Computed values

Calculations on a free-standing (-111) film of 6 cation layers cut from monoclinic (P21/c) ZrO2 (with 2 H2O taken up on each face, doped with 1 Sr for Zr and 1 O vacancy per 44 Å² cell, dopants in the second cation layer) with r2SCAN on r2SCAN+rVV10 geometries (remark: the same calculation in r2SCAN+rVV10 missed its lab check) yield a Sr dopant segregation energy from the center of the film (negative favors segregation) of -0.181 eV per Sr.